Calculated properties

We ran r²SCAN on Tb$_6$ScMg$_{22}$ (R3m) (remark: 4f moments left out) and found that its net magnetic moment μ is 0.00 μB/atom.